Calculated properties

monoclinic ZrO2 [P21/c], Al on Zr's site next to F on O's site, charge +1, spin 1/2, on the O site with 3 Zr at a mean 2.09 Å, about C1 symmetry, nucleus: O with 1 Al at 1.93 Å and 3 Zr at 2.24 to 2.77 Å, 2.38 Å from the atom with the most spin / r2SCAN on HSE06 geometries (remark: a lower, rearranged state exists) / ¹⁷O NQCC: -3.43 MHz / Voronoi atomic spin population ρ: 0.219 electrons
monoclinic hafnium dioxide [P2₁/c, no. 14], Al_Hf–Liᵢ complex, charge +1, spin 1/2, about C1 symmetry, nucleus: O with 3 Hf at 2.05 to 2.12 Å, 4.93 Å from the atom with the most spin / r2SCAN on HSE06 geometries (remark: the sign means little, as η is near 1) / ¹⁷O NQCC: -0.52 MHz
θ-aluminium oxide [C2/m, no. 12], Si_Al–V_O complex, charge 0, spin 1/2, on the Al site with 4 O at a mean 1.77 Å and the O site with 3 Al at a mean 1.79 Å, about C1 symmetry, nucleus: O with 1 Si at 1.75 Å and 3 Al at 1.94 to 2.10 Å, 4.46 Å from the atom with the most spin / r2SCAN on HSE06 geometries / ¹⁷O NQCC: -2.73 MHz / Voronoi atomic spin population ρ: 0.036 electrons